{"formula": "Hf(0001) on NaF(110) (rock salt structure)", "xc": "r2SCAN+rVV10 with HSE06 band edges", "electron barrier [eV]": 1.64}
{"formula": "TiAl₂ on top of GaN(101̄0)", "xc": "r2SCAN with HSE06 band edges", "remark": "this method failed its lab check", "electron barrier [eV]": 0.72, "hole barrier [eV]": 2.44}